| Compound | Space group | System | Functional | Remark | Isotropic hyperfine coupling constant of ¹⁷⁷Hf [MHz] | Axial part (A∥ − A_iso)/2 of the ¹⁷⁷Hf hyperfine tensor [MHz] |
|---|---|---|---|---|---|---|
| monoclinic HfO2 | P21/c | In on Hf's site next to Sc on Hf's site, charge -1, spin 1/2, about C1 symmetry, nucleus: Hf with 7 O at 2.02 to 2.28 Å, 4.63 Å from the atom with the most spin | r²SCAN on HSE06 geometries | a lower, rearranged state exists; the isotropic part lacks core polarization | 9.19 | 0.97 |
| ordered Hf₀.₅Zr₀.₅O₂ | No. 7 | oxygen vacancy complexed with a tungsten substitutional on hafnium, polar orthorhombic phase, Hf and Zr in alternate (001) planes, charge 0, spin 1, on the O site with 2 Hf and 2 Zr at a mean 2.19 Å, about C1 symmetry, nucleus: Hf with 7 O at 2.05 to 2.25 Å, 3.49 Å from the atom with the most spin | PBEsol on HSE06 geometries | hardly checked against measurements for such a metal; the isotropic part lacks core polarization | 8.20 | 0.47 |
| zircon-type HfO₄Si | - | nitrogen substitutional on oxygen complexed with a nitrogen substitutional on oxygen, charge -1, spin 1/2, about C1 symmetry, nucleus: Hf with 7 O at 2.10 to 2.34 Å and 1 N at 2.19 Å, 4.74 Å from the atom with the most spin | DFT-HSE06 | this charge is never the stable one; the isotropic part lacks core polarization | 17.0 | 1.91 |